Cl-covered α-cristobalite SiO₂(101) (4.9 Cl atoms/nm²), recoil ejection of SiCl from the surface, kick along the outward normal to the group SiCl as a whole, which has 3 Si-O bonds to the surface and whose Si lies 1.88 Å below the highest atom, 1.63 nm² cell at 0 K, one trajectory after a recoil of 39.05 eV
functional: r2SCAN molecular dynamics
force pulling the SiCl fragment back toward the surface at 4.97 fs: 9.79 eV/Å
force pulling the SiCl fragment back toward the surface at 10.02 fs: 11.86 eV/Å
force pulling the SiCl fragment back toward the surface at 15.19 fs: 7.35 eV/Å
force pulling the SiCl fragment back toward the surface at 21.38 fs: 3.68 eV/Å
force pulling the SiCl fragment back toward the surface at 27.75 fs: 2.89 eV/Å
force pulling the SiCl fragment back toward the surface at 33.41 fs: 2.85 eV/Å